Computed values

1. O2 on Nb(110), with oxygen at 1/2 ML: BEEF-vdW (VASP) O2 dissociation barrier 0.00 eV, O2 dissociative adsorption energy E_ads -7.85 eV, surface work function (WF) before interaction with the incident O2 5.15 eV
2. O2 on a one-atom-thick Pd overlayer on Re(0001) in the presence of 1/4 ML of O adatoms: PET-MAD (a learned potential) O2 dissociation barrier 0.00 eV, O2 dissociative adsorption energy E_ads -1.85 eV
3. O2 on the clean (0001) surface of zirconium: the mean of r2SCAN and BEEF-vdW O2 dissociation barrier 0.00 eV, O2 dissociative adsorption energy E_ads -12.0 eV, surface work function (WF) before interaction with the incident O2 4.28 eV
4. O2 on a monolayer of Pt on Ru(0001), with oxygen at 1/4 ML: PET-MAD (a learned potential) O2 dissociation barrier 0.00 eV, O2 dissociative adsorption energy E_ads -1.49 eV
5. O2 on a monolayer of Au on Nb(110) at +4% strain, with oxygen at 1/4 ML: PET-MAD (a learned potential) O2 dissociation barrier 0.12 eV, O2 dissociative adsorption energy E_ads -0.944 eV
6. O2/V(110) (strain ε = -4.8%, θ_O = 3/4 ML): HSE06 (VASP) O2 dissociation barrier 0.17 eV, O2 dissociative adsorption energy E_ads -5.13 eV, surface work function (WF) before interaction with the incident O2 6.12 eV
7. O2 on Ru(0001), with oxygen at 3/8 ML, away from the pair: the mean of r2SCAN and BEEF-vdW O2 dissociation barrier 0.00 eV, O2 dissociative adsorption energy E_ads -4.03 eV, surface work function (WF) before interaction with the incident O2 5.73 eV
8. O2 on O-precovered 1 ML Re/Os(0001) (3/4 ML O, -4.25% strain): BEEF-vdW (Quantum ESPRESSO) O2 dissociation barrier 0.53 eV, O2 dissociative adsorption energy E_ads -4.87 eV
9. O2 on a one-atom-thick Rh overlayer on Ru(0001) in the presence of 1/4 ML of O adatoms: the mean of r2SCAN and BEEF-vdW O2 dissociation barrier 0.00 eV, O2 dissociative adsorption energy E_ads -2.20 eV, surface work function (WF) before interaction with the incident O2 5.71 eV
10. O2 on a monolayer of Os on Co(0001) at +7% strain, with oxygen at 3/4 ML: BEEF-vdW (Quantum ESPRESSO) O2 dissociation barrier 0.97 eV, O2 dissociative adsorption energy E_ads -2.45 eV
11. O2 on the clean (0001) surface of cobalt: the mean of r2SCAN and BEEF-vdW O2 dissociation barrier 0.00 eV, O2 dissociative adsorption energy E_ads -4.85 eV, surface work function (WF) before interaction with the incident O2 5.04 eV
12. O2 on the W(110) surface with 1/4 monolayer of preadsorbed oxygen: the mean of r2SCAN and BEEF-vdW O2 dissociation barrier 0.00 eV, O2 dissociative adsorption energy E_ads -7.75 eV, surface work function (WF) before interaction with the incident O2 4.92 eV
13. O2/Re(0001) (strain ε = -3%, θ_O = 3/4 ML): the mean of r2SCAN and BEEF-vdW (remark: a saddle wasn't confirmed) O2 dissociation barrier 0.35 eV, O2 dissociative adsorption energy E_ads -5.67 eV, surface work function (WF) before interaction with the incident O2 6.61 eV
14. O2 on a monolayer of Cu on Tc(0001), with oxygen at 1/2 ML: PET-MAD (a learned potential) O2 dissociation barrier 0.00 eV, O2 dissociative adsorption energy E_ads -1.70 eV
15. O2 on O/Cu(111) (3/8 ML O*, remote from the pair): PET-MAD (a learned potential, free layers: 2, layers: 4) O2 dissociation barrier 0.00 eV, O2 dissociative adsorption energy E_ads -2.23 eV
16. O2 on the Os(0001) surface with 3/4 monolayer of preadsorbed oxygen: BEEF-vdW (Quantum ESPRESSO) O2 dissociation barrier 0.67 eV, O2 dissociative adsorption energy E_ads -2.33 eV
17. O2 on a one-atom-thick Pd overlayer on Pt(111) with 3/8 ML of O adatoms at sites away from the pair: the mean of r2SCAN and BEEF-vdW O2 dissociation barrier 0.53 eV, O2 dissociative adsorption energy E_ads -0.484 eV, surface work function (WF) before interaction with the incident O2 6.18 eV
18. O2 on a one-atom-thick Rh overlayer on Ir(111) with 3/8 ML of O adatoms at sites away from the pair: PET-MAD (a learned potential) O2 dissociation barrier 0.00 eV, O2 dissociative adsorption energy E_ads -4.42 eV
19. O2 on a monolayer of Re on V(110) at -3.6% strain, with oxygen at 3/4 ML: PET-MAD (a learned potential) O2 dissociation barrier 0.00 eV, O2 dissociative adsorption energy E_ads -5.71 eV
20. O2 on a clean Rh monolayer on Pt(111): BEEF-vdW (Quantum ESPRESSO) O2 dissociation barrier 0.00 eV, O2 dissociative adsorption energy E_ads -4.38 eV, surface work function (WF) before interaction with the incident O2 5.37 eV
21. O2 on O-precovered 1 ML Os/Ni(111) (3/4 ML O, +7% strain): the mean of r2SCAN and BEEF-vdW O2 dissociation barrier 0.95 eV, O2 dissociative adsorption energy E_ads -2.16 eV
22. O2 on a one-atom-thick Ag overlayer on Pt(111) in the presence of 1/4 ML of O adatoms: PET-MAD (a learned potential) O2 dissociation barrier 0.25 eV, O2 dissociative adsorption energy E_ads 0.251 eV
23. O2 on O/Pt(111) (3/8 ML O*, remote from the pair): r2SCAN (our DFT code, free layers: 2, layers: 4) O2 dissociation barrier 0.49 eV, O2 dissociative adsorption energy E_ads -0.565 eV, surface work function (WF) before interaction with the incident O2 5.96 eV
24. O2 on a one-atom-thick W overlayer on Re(0001) in the presence of 1/4 ML of O adatoms: PET-MAD (a learned potential, free layers: 2, layers: 4) O2 dissociation barrier 0.00 eV, O2 dissociative adsorption energy E_ads -10.5 eV